First-principles data

r2SCAN+D3(BJ) predicts that neutral interstitial Te (Te_i) in triclinic Sb6STe8 (space group P-1) (relative to the pure elements, supercell of 30 atoms) (remark: doubtful: it includes the strain energy of another functional's geometry) has an E_f of 2.67 eV.
PET-OMat-S+D3(BJ) (machine-learned potential) predicts that a neutral Ge-on-As antisite defect (Ge_As) in a sheet of GeAsSe (relative to the pure elements, supercell of 24 atoms) has an E_f of 0.71 eV.